Calculated properties

The (11-20) surface plane of indium oxide in R-3, no. 148 (5.5-Å-thick slab) was studied in r2SCAN meta-GGA, where its surface energy σ equals 1.27 J/m².
The Si_C defect in ZrTiCSe in P6_3mc, no. 186 (sublattice concentration 1/8) was studied in SevenNet-0 (machine-learned potential), where its energy of substitution equals 0.80 eV.
Within r2SCAN meta-GGA, the (001) surface of Ni8Sn2Sb in Immm (5.5 Å film) is found to have a WF of 4.55 eV.
YbIr in Pm-3m was studied in r2SCAN meta-GGA (remark: doubtful), where its density of states N(E) averaged over approximately EF ± 0.2 eV equals 3.779 states/eV per atom and its average electron speed at the Fermi level equals 1.456 10⁵ m/s.